We ran HSE06 on cubic HfPdAgAl [F-43m] (under 20 GPa) and found that its computed bandgap energy is 0.00 eV. We ran LDA on tetragonal TiVAl6 [P4/mmm] and found that its E_f is -0.35 eV per atom. When tetragonal CaZnPtGe2 [I-4m2] is calculated with BLYP, the E_f is -0.57 eV per atom. When tetragonal RbKMg2Sb2 [P4mm] is calculated with PBEsol, the E_f is -0.58 eV per atom. When tetragonal HfPtCu2 [P4/mmm] is calculated with HSE06 (remark: doubtful), the mean carrier speed at the Fermi energy is 3.805 10⁵ m/s. We ran SevenNet-l3i5 (machine-learned potential) on cubic CrTe2 (chromium ditelluride) [Pa-3] and found that its lowest optical-branch frequency at the BZ center (negative for an imaginary mode) is 69.67 1/cm. When trigonal CdHgZn4Se6 [P3m1] is calculated with PBEsol (remark: without LO-TO splitting), the top zone-centre optical mode is 234 1/cm. When Rb2AsCl5 [I4mm] is calculated with r2SCAN, the E_f is -1.56 eV per atom. We ran HSE06 on rhombohedral BaSbH [R3m] and found that its computed min. direct gap is 1.681 eV. When monoclinic Mg2NbO3 [C2/m] is calculated with PBEsol, the DOS near E_F (about ±0.4 eV) is 0.151 states/eV per atom, the G_Hill is 132.6 GPa, the aggregate Young's modulus Y (VRH) is 325.9 GPa, the ω_max(Γ) of the simulation cell is 666.4 1/cm, the VRH Poisson's ratio is 0.229 and the polycrystalline longitudinal sound velocity is 8.332 km/s. We ran PBEsol on rhombohedral TiTaNb2Mo4 [R-3m] and found that its mean atomic volume is 16.1 Å^3/atom. We ran SevenNet-l3i5 (machine-learned potential) on rhombohedral CdTl4Sb4Se [R3m] and found that its elastic stiffness coefficient c44 is 7.51 GPa, its VRH Poisson's ratio is 0.395, its polycrystalline longitudinal sound velocity is 2.565 km/s, its polycrystalline transverse sound velocity is 1.069 km/s and its elastic-constant Debye temperature T_D is 107.7 K. When Zr2CSb [R-3m] is calculated with r2SCAN, the crystal density is 7.185 g/cm3, the mean nearest-neighbour (NN) spacing is 2.514 Å, the a-axis lattice constant is 3.470 Å, the lattice parameter c is 21.02 Å and the mean distance d_avg of the 3 nearest atoms from the Zr site is 2.333 Å. We ran PET-OMAD-S (machine-learned potential) on tetragonal In3BN2P2 [P-4m2] (+1.5% biaxial strain in (001), no Poisson relaxation) and found that its ΔE vs. the undeformed cell is 5.367 meV per atom and its average in-plane stress (σ_xx + σ_yy)/2 (tensile > 0) is 3.303 GPa. When Heusler ScCo2Sn ((001)-plane biaxial strain: +3%) is calculated with PBEsol+DMFT, the largest local d moment surviving at long times in the paramagnet is 0.525 μB, the largest instantaneous d-electron local moment is 1.456 μB and the quasiparticle mass enhancement is 2.156. We ran HSE06 on orthorhombic CaLuGaSi [Amm2] (in the CaLaGaSi lattice) and found that its DOS near E_F (about ±0.2 eV) is 0.475 states/eV per atom.